Relaxed structures from a DFT study of Ta at the coincidence interface of Cu(111) with Ta-terminated trigonal Ta2N(0001)

They can include metastable forms and reference structures, such as a clean host or a free molecule. Learned potentials proposed many of the starting structures, and made any amorphous part.

A periodic cell (Cu90N18Ta37), relaxed in r2SCAN with the first 31 atoms held:
145
Lattice="8.849 2.1896 0 -6.3207 6.5687 0 0 0 24.4581" pbc="T T T"
N 0.414 4.614 19.546
N 3.371 5.349 19.546
N 1.256 7.543 19.546
N -0.437 1.718 19.59
N 2.528 2.434 19.555
N 5.494 3.158 19.59
N -2.545 3.871 19.59
N -4.647 6.081 19.555
N -1.689 6.802 19.555
Ta 1.271 1.219 20.847
Ta 4.208 1.929 20.847
Ta -2.966 5.6 20.847
Ta 7.206 2.64 20.903
Ta -0.844 3.46 20.903
Ta 2.095 4.14 20.853
Ta 4.999 4.837 20.903
Ta 0.005 6.324 20.853
Ta 2.941 7.042 20.853
Cu 0.53 4.938 23.033
Cu 3.032 5.288 23.033
Cu -3.376 7.295 23.031
Cu 1.479 7.28 23.033
Cu 0.284 0.52 23.115
Cu 1.645 2.766 23.072
Cu 4.096 3.133 23.115
Cu -1.868 5.094 23.115
Cu -4.493 5.151 23.072
Cu -0.961 7.4 23.072
Cu -0.794 2.678 23.284
Cu 6.504 2.988 23.284
Cu 5.651 5.271 23.284
Cu 2.848 2.186 0.717
Cu 1.625 4.369 0.688
Cu 4.118 4.443 0.749
Cu 0.267 6.53 0.668
Cu -4.75 6.585 0.72
Cu -2.235 6.56 0.702
Cu 2.818 6.625 0.671
Cu 0.357 2.142 0.822
Cu 5.294 2.178 0.787
Cu 7.832 2.18 0.758
Cu -0.921 4.327 0.759
Cu -3.475 4.442 0.794
Cu 6.626 4.376 0.88
Cu 4.004 1.449 2.817
Cu -1.034 1.452 2.848
Cu 1.502 1.455 2.831
Cu 2.753 3.65 2.785
Cu 5.264 3.639 2.833
Cu -2.322 3.673 2.826
Cu 0.232 3.66 2.808
Cu -1.053 5.846 2.781
Cu 1.477 5.846 2.756
Cu -3.587 5.861 2.807
Cu 3.993 5.856 2.788
Cu 0.211 8.015 2.815
Cu 2.738 8.031 2.791
Cu -1.155 2.938 4.841
Cu 1.393 2.93 4.85
Cu -2.412 5.128 4.85
Cu 2.651 5.118 4.847
Cu 5.177 5.105 4.85
Cu 0.129 0.716 4.869
Cu 2.662 0.726 4.876
Cu 3.927 2.917 4.874
Cu 6.458 2.913 4.893
Cu 0.123 5.128 4.855
Cu -1.129 7.299 4.894
Cu 1.391 7.294 4.891
Cu 3.911 7.293 4.854
Cu -0.007 2.212 6.836
Cu 2.578 2.188 6.883
Cu -3.757 4.36 6.893
Cu -1.26 4.403 6.884
Cu 1.31 4.406 6.897
Cu 3.84 4.39 6.912
Cu 6.337 4.381 6.925
Cu -5.02 6.549 6.9
Cu -2.481 6.554 6.941
Cu 5.107 2.186 6.966
Cu 7.623 2.183 6.988
Cu 0.042 6.567 7.004
Cu 2.573 6.582 6.973
Cu 1.147 1.506 8.798
Cu -0.079 3.724 8.845
Cu 2.532 3.643 8.896
Cu -3.861 5.769 8.94
Cu 3.709 1.377 8.98
Cu -1.382 1.519 8.986
Cu -2.597 3.644 8.996
Cu 4.979 3.628 9.03
Cu 3.765 5.822 9.025
Cu -1.317 5.801 9.088
Cu 1.293 5.876 9.072
Cu -0.078 8.018 9.093
Cu 2.476 8.114 9.112
Cu 1.095 3.02 10.73
Ta 1.972 0.646 11.05
Cu 3.556 2.674 11.051
Cu -1.317 3.296 11.104
Cu 2.573 4.868 11.139
Cu -0.509 1.071 11.159
Cu 5.968 2.897 11.191
Cu -2.83 5.126 11.163
Cu 5.016 5.065 11.172
Cu 0.13 5.258 11.151
Cu 3.454 7.082 11.161
Cu -1.502 7.154 11.203
Cu 1.108 7.473 11.225
Ta 0.89 2.891 13.236
Ta -2.054 2.165 13.358
Ta 3.884 3.69 13.361
Ta -4.151 4.396 13.394
Ta -1.217 5.11 13.355
Ta 1.721 5.862 13.373
Ta -6.227 6.516 13.362
Ta -3.245 7.31 13.433
Ta -0.346 8.02 13.407
N -0.354 1.699 14.629
N 2.555 2.465 14.636
N 0.472 4.599 14.633
N 5.53 3.162 14.681
N -2.469 3.883 14.661
N 3.413 5.356 14.667
N -4.576 6.089 14.692
N -1.577 6.777 14.717
N 1.317 7.534 14.7
Ta 1.305 1.225 15.929
Ta 4.259 1.949 15.936
Ta 7.214 2.678 15.939
Ta -0.791 3.4 15.924
Ta 2.148 4.13 15.931
Ta 5.105 4.863 15.941
Ta -2.895 5.59 15.955
Ta 0.056 6.315 15.967
Ta 2.998 7.047 15.96
Ta 0.005 0.002 18.294
Ta 0.842 2.911 18.29
Ta 3.801 3.637 18.29
Ta -4.203 4.37 18.297
Ta 6.746 4.373 18.309
Ta -1.265 5.098 18.297
Ta 1.693 5.832 18.293
Ta -3.367 7.292 18.282
Ta -0.419 8.028 18.29

A slab (Cu90N18Ta37), relaxed in r2SCAN with the first 31 atoms held:
145
Lattice="8.849 2.1896 0 -6.3207 6.5687 0 0 0 35.14" pbc="T T F"
N -0.431 1.711 12.709
N 2.533 2.427 12.674
N 5.499 3.151 12.709
N -2.539 3.864 12.709
N 0.419 4.607 12.664
N 3.376 5.342 12.664
N -4.642 6.074 12.674
N -1.684 6.795 12.674
N 1.262 7.536 12.664
Ta 1.276 1.212 13.966
Ta 4.213 1.922 13.966
Ta 7.211 2.633 14.022
Ta -0.839 3.453 14.022
Ta 2.1 4.133 13.972
Ta 5.005 4.83 14.022
Ta -2.961 5.592 13.966
Ta 0.01 6.317 13.972
Ta 2.946 7.035 13.972
Cu 0.289 0.513 16.234
Cu 1.651 2.758 16.191
Cu 4.101 3.126 16.234
Cu 0.535 4.931 16.152
Cu -4.488 5.143 16.191
Cu -1.862 5.087 16.234
Cu 3.038 5.28 16.152
Cu -3.371 7.288 16.15
Cu 1.484 7.273 16.152
Cu -0.956 7.393 16.191
Cu -0.789 2.671 16.403
Cu 6.509 2.981 16.403
Cu 5.657 5.264 16.403
Ta 0.84 2.911 6.502
Ta 3.793 3.641 6.503
Ta 6.741 4.37 6.499
Ta -1.265 5.098 6.503
Ta 1.684 5.83 6.508
Ta 4.635 6.559 6.504
Ta -3.372 7.29 6.502
Ta -0.422 8.021 6.503
Ta 2.526 8.751 6.502
N -0.425 1.693 7.779
N 2.528 2.422 7.778
N 5.479 3.154 7.78
N -2.528 3.88 7.78
N 0.419 4.61 7.78
N 3.373 5.341 7.78
N -4.636 6.072 7.778
N -1.687 6.801 7.779
N 1.262 7.535 7.779
Ta 1.264 1.206 9.038
Ta 4.214 1.935 9.039
Ta 7.162 2.665 9.043
Ta -0.843 3.394 9.043
Ta 2.108 4.125 9.042
Ta 5.057 4.856 9.044
Ta -2.951 5.585 9.039
Ta -0.001 6.314 9.042
Ta 2.948 7.045 9.041
Ta 0.838 2.905 11.396
Ta 3.797 3.634 11.397
Ta 6.742 4.368 11.417
Ta -1.27 5.097 11.397
Ta 1.685 5.827 11.388
Ta 4.64 6.555 11.397
Ta -3.371 7.287 11.389
Ta -0.422 8.023 11.396
Ta 2.53 8.752 11.396
Cu 2.963 2.173 18.297
Cu 7.944 2.169 18.343
Cu -0.801 4.321 18.337
Cu 1.743 4.354 18.258
Cu 4.238 4.431 18.339
Cu 0.384 6.519 18.257
Cu -4.632 6.572 18.297
Cu -2.116 6.553 18.297
Cu 2.938 6.615 18.256
Cu 0.472 2.129 18.387
Cu 5.413 2.168 18.39
Cu -3.345 4.434 18.392
Cu 6.744 4.365 18.466
Cu 1.691 5.828 20.336
Cu -0.821 1.443 20.435
Cu 1.709 1.443 20.413
Cu 4.203 1.436 20.413
Cu -2.101 3.648 20.435
Cu 0.439 3.642 20.388
Cu 2.957 3.636 20.375
Cu 5.466 3.633 20.441
Cu -3.371 5.847 20.415
Cu -0.843 5.827 20.374
Cu 4.208 5.845 20.395
Cu 0.416 8.003 20.393
Cu 2.952 8.021 20.375
Cu 0.426 5.103 22.441
Cu 2.948 5.092 22.445
Cu 1.691 7.279 22.445
Cu 0.435 0.709 22.475
Cu -0.834 2.907 22.476
Cu 1.685 2.909 22.452
Cu 4.209 2.9 22.477
Cu 6.753 2.901 22.467
Cu -4.633 5.096 22.466
Cu -2.103 5.096 22.463
Cu 5.476 5.093 22.479
Cu -3.367 7.285 22.488
Cu -0.841 7.282 22.464
Cu 0.424 2.177 24.529
Cu 2.94 2.188 24.542
Cu 5.492 2.179 24.536
Cu 8.022 2.174 24.527
Cu -3.37 4.359 24.532
Cu -0.835 4.367 24.52
Cu 1.682 4.376 24.516
Cu 4.212 4.364 24.535
Cu 6.749 4.368 24.529
Cu -2.104 6.545 24.54
Cu -4.626 6.556 24.548
Cu 0.423 6.56 24.526
Cu 2.953 6.555 24.522
Cu -0.857 1.448 26.586
Cu 1.638 1.419 26.619
Cu 0.433 3.619 26.581
Cu -2.088 3.652 26.583
Cu 2.916 3.674 26.614
Cu 5.48 3.693 26.61
Cu -3.38 5.775 26.62
Cu -0.788 5.797 26.609
Cu 1.689 5.843 26.588
Cu 4.203 5.818 26.594
Cu 0.475 8.027 26.612
Cu 2.968 8.006 26.598
Ta 4.217 1.445 26.758
Cu 0.399 0.708 28.65
Cu -0.837 2.907 28.626
Cu 1.694 2.902 28.647
Cu 6.738 2.906 28.644
Cu -2.098 5.104 28.646
Cu 0.448 5.079 28.642
Cu 5.49 5.125 28.643
Cu -4.646 5.088 28.662
Cu 2.953 5.116 28.656
Cu 1.707 7.278 28.657
Cu 4.22 2.946 28.82
Cu -3.398 7.271 28.83
Cu -0.807 7.265 28.824

A slab (Cu91N18Ta37), relaxed in r2SCAN with the first 31 atoms held:
146
Lattice="8.849 2.1896 0 -6.3207 6.5687 0 0 0 35.14" pbc="T T F"
N -0.431 1.711 12.709
N 2.533 2.427 12.674
N 5.499 3.151 12.709
N -2.539 3.864 12.709
N 0.419 4.607 12.664
N 3.376 5.342 12.664
N -4.642 6.074 12.674
N -1.684 6.795 12.674
N 1.262 7.536 12.664
Ta 1.276 1.212 13.966
Ta 4.213 1.922 13.966
Ta 7.211 2.633 14.022
Ta -0.839 3.453 14.022
Ta 2.1 4.133 13.972
Ta 5.005 4.83 14.022
Ta -2.961 5.592 13.966
Ta 0.01 6.317 13.972
Ta 2.946 7.035 13.972
Cu 0.289 0.513 16.234
Cu 1.651 2.758 16.191
Cu 4.101 3.126 16.234
Cu 0.535 4.931 16.152
Cu -4.488 5.143 16.191
Cu -1.862 5.087 16.234
Cu 3.038 5.28 16.152
Cu -3.371 7.288 16.15
Cu 1.484 7.273 16.152
Cu -0.956 7.393 16.191
Cu -0.789 2.671 16.403
Cu 6.509 2.981 16.403
Cu 5.657 5.264 16.403
Ta 1.26 1.209 4.447
Ta 0.013 0.005 6.457
Ta 2.93 0.726 6.455
Ta 0.847 2.891 6.459
Ta 3.801 3.647 6.49
Ta 6.733 4.373 6.486
Ta -1.261 5.102 6.501
Ta 1.679 5.832 6.506
Ta 4.638 6.55 6.489
Ta -0.42 8.015 6.502
N -0.413 1.69 7.774
N 2.52 2.415 7.772
N 5.477 3.165 7.778
N -2.534 3.874 7.778
N 0.408 4.657 7.792
N 3.383 5.34 7.778
N -4.638 6.084 7.772
N -1.64 6.789 7.79
N 1.229 7.502 7.792
Ta 1.264 1.207 9.049
Ta 4.218 1.935 9.035
Ta 7.16 2.664 9.04
Ta -0.843 3.4 9.04
Ta 2.107 4.13 9.039
Ta -2.946 5.585 9.035
Ta 2.946 7.044 9.038
Ta 5.057 4.857 9.055
Ta -0.001 6.315 9.092
Ta 0.839 2.905 11.398
Ta 3.796 3.634 11.397
Ta 6.743 4.367 11.416
Ta -1.273 5.093 11.408
Ta 1.689 5.827 11.398
Ta 4.64 6.556 11.396
Ta -3.37 7.287 11.391
Ta -0.423 8.027 11.407
Ta 2.529 8.753 11.399
Cu 2.96 2.165 18.296
Cu 7.941 2.162 18.339
Cu -0.803 4.312 18.34
Cu 1.739 4.346 18.255
Cu 4.236 4.423 18.34
Cu -2.12 6.545 18.297
Cu 0.379 6.512 18.255
Cu -4.636 6.564 18.298
Cu 2.934 6.606 18.257
Cu 0.466 2.119 18.389
Cu 5.41 2.161 18.388
Cu -3.349 4.426 18.392
Cu 6.742 4.362 18.468
Cu 1.682 5.813 20.332
Cu -0.834 1.425 20.439
Cu 1.7 1.428 20.412
Cu 4.197 1.422 20.411
Cu -2.108 3.64 20.441
Cu 0.436 3.624 20.392
Cu 2.95 3.621 20.372
Cu 5.461 3.619 20.439
Cu -3.378 5.833 20.414
Cu -0.85 5.811 20.373
Cu 4.201 5.829 20.392
Cu 0.41 7.987 20.39
Cu 2.946 8.008 20.373
Cu 0.417 5.079 22.439
Cu 2.937 5.073 22.438
Cu 1.682 7.258 22.437
Cu 0.422 0.688 22.472
Cu -0.845 2.887 22.476
Cu 1.68 2.885 22.46
Cu 4.199 2.881 22.472
Cu 6.736 2.878 22.475
Cu -4.643 5.075 22.46
Cu -2.112 5.084 22.474
Cu 5.467 5.076 22.476
Cu -3.378 7.264 22.485
Cu -0.85 7.262 22.46
Cu 7.998 2.147 24.524
Cu 0.413 2.15 24.531
Cu 2.937 2.154 24.536
Cu 5.466 2.153 24.531
Cu -3.38 4.344 24.531
Cu -0.849 4.345 24.524
Cu 1.674 4.344 24.515
Cu 4.199 4.344 24.525
Cu 6.732 4.341 24.532
Cu -4.644 6.529 24.536
Cu -2.115 6.534 24.536
Cu 0.413 6.532 24.515
Cu 2.939 6.53 24.515
Cu -0.856 1.411 26.584
Cu 1.672 1.412 26.59
Cu 4.2 1.415 26.59
Cu -2.117 3.604 26.584
Cu 0.409 3.603 26.581
Cu 2.933 3.604 26.584
Cu 5.462 3.605 26.584
Cu -3.382 5.792 26.591
Cu -0.853 5.794 26.584
Cu 1.672 5.793 26.577
Cu 4.199 5.794 26.582
Cu 0.409 7.982 26.581
Cu 2.937 7.98 26.584
Cu 0.407 0.679 28.628
Cu -0.856 2.869 28.624
Cu 1.671 2.87 28.627
Cu 4.2 2.871 28.627
Cu 6.728 2.87 28.624
Cu -4.648 5.059 28.628
Cu -2.118 5.06 28.627
Cu 0.409 5.059 28.623
Cu 2.936 5.06 28.624
Cu 5.465 5.061 28.625
Cu -3.384 7.249 28.632
Cu -0.854 7.25 28.626
Cu 1.673 7.248 28.623

A slab (Cu90N18Ta37), relaxed in r2SCAN with the first 31 atoms held:
145
Lattice="8.849 2.1896 0 -6.3207 6.5687 0 0 0 35.14" pbc="T T F"
N -0.431 1.711 12.709
N 2.533 2.427 12.674
N 5.499 3.151 12.709
N -2.539 3.864 12.709
N 0.419 4.607 12.664
N 3.376 5.342 12.664
N -4.642 6.074 12.674
N -1.684 6.795 12.674
N 1.262 7.536 12.664
Ta 1.276 1.212 13.966
Ta 4.213 1.922 13.966
Ta 7.211 2.633 14.022
Ta -0.839 3.453 14.022
Ta 2.1 4.133 13.972
Ta 5.005 4.83 14.022
Ta -2.961 5.592 13.966
Ta 0.01 6.317 13.972
Ta 2.946 7.035 13.972
Cu 0.289 0.513 16.234
Cu 1.651 2.758 16.191
Cu 4.101 3.126 16.234
Cu 0.535 4.931 16.152
Cu -4.488 5.143 16.191
Cu -1.862 5.087 16.234
Cu 3.038 5.28 16.152
Cu -3.371 7.288 16.15
Cu 1.484 7.273 16.152
Cu -0.956 7.393 16.191
Cu -0.789 2.671 16.403
Cu 6.509 2.981 16.403
Cu 5.657 5.264 16.403
Ta 0.84 2.911 6.503
Ta 3.793 3.641 6.503
Ta 6.741 4.37 6.499
Ta -1.265 5.099 6.503
Ta 1.685 5.83 6.508
Ta 4.635 6.559 6.504
Ta -3.372 7.29 6.502
Ta -0.422 8.021 6.503
Ta 2.526 8.751 6.502
N -0.425 1.693 7.779
N 2.528 2.422 7.778
N 5.479 3.155 7.78
N -2.527 3.88 7.78
N 0.419 4.61 7.78
N 3.374 5.341 7.78
N -4.636 6.072 7.778
N -1.686 6.802 7.779
N 1.263 7.535 7.78
Ta 1.264 1.207 9.038
Ta 4.214 1.936 9.039
Ta 7.162 2.666 9.043
Ta -0.843 3.394 9.043
Ta 2.108 4.125 9.042
Ta 5.057 4.856 9.043
Ta -2.95 5.585 9.039
Ta -0.001 6.314 9.041
Ta 2.949 7.046 9.041
Ta 0.838 2.905 11.396
Ta 3.796 3.634 11.398
Ta 6.742 4.368 11.417
Ta -1.27 5.096 11.397
Ta 1.685 5.828 11.388
Ta 4.64 6.555 11.397
Ta -3.371 7.287 11.388
Ta -0.422 8.022 11.396
Ta 2.53 8.752 11.397
Cu 2.963 2.172 18.297
Cu 7.944 2.169 18.34
Cu -0.8 4.319 18.34
Cu 1.742 4.353 18.257
Cu 4.24 4.43 18.338
Cu 0.381 6.52 18.254
Cu -4.632 6.571 18.298
Cu -2.117 6.552 18.298
Cu 2.938 6.613 18.257
Cu 0.468 2.124 18.387
Cu 5.413 2.168 18.39
Cu -3.345 4.433 18.392
Cu 6.745 4.369 18.468
Cu 1.685 5.828 20.329
Cu -0.829 1.438 20.442
Cu 1.706 1.441 20.414
Cu 4.203 1.435 20.413
Cu 0.441 3.632 20.389
Cu 2.959 3.636 20.369
Cu 5.467 3.632 20.442
Cu -2.103 3.653 20.442
Cu -3.372 5.846 20.418
Cu -0.844 5.824 20.374
Cu 4.208 5.843 20.393
Cu 0.416 8.001 20.394
Cu 2.953 8.021 20.374
Cu 0.425 5.09 22.433
Cu 2.942 5.094 22.433
Cu 1.691 7.274 22.438
Cu 0.434 0.706 22.474
Cu -0.835 2.904 22.477
Cu 1.695 2.904 22.455
Cu 4.208 2.899 22.474
Cu 6.745 2.894 22.48
Cu -4.633 5.092 22.466
Cu -2.104 5.1 22.48
Cu 5.475 5.095 22.48
Cu -3.368 7.281 22.491
Cu -0.842 7.276 22.463
Cu 0.433 2.175 24.525
Cu 2.951 2.175 24.544
Cu 5.474 2.168 24.526
Cu 8.016 2.164 24.519
Cu -3.37 4.364 24.543
Cu -0.838 4.361 24.529
Cu 1.685 4.362 24.513
Cu 4.202 4.367 24.519
Cu 6.743 4.364 24.528
Cu -4.629 6.549 24.549
Cu 0.426 6.54 24.507
Cu -2.103 6.551 24.548
Cu 2.95 6.55 24.522
Cu -0.839 1.43 26.579
Cu 1.692 1.439 26.599
Cu 4.215 1.442 26.607
Cu -2.098 3.625 26.601
Cu 0.428 3.628 26.588
Cu 2.945 3.631 26.591
Cu 5.478 3.63 26.581
Cu -3.367 5.816 26.615
Cu -0.837 5.81 26.59
Cu 1.687 5.811 26.583
Cu 4.21 5.82 26.591
Cu 0.422 8.003 26.576
Cu 2.95 8.001 26.602
Cu 1.665 2.899 28.645
Cu 0.44 5.101 28.639
Cu 2.96 5.064 28.642
Cu 0.472 0.724 28.668
Cu -0.831 2.941 28.667
Cu 4.168 2.88 28.669
Ta 6.744 2.892 28.733
Cu -4.644 5.107 28.656
Cu -2.115 5.063 28.653
Cu 5.44 5.117 28.665
Cu -0.847 7.22 28.662
Cu 1.727 7.24 28.663
Cu -3.344 7.273 28.661
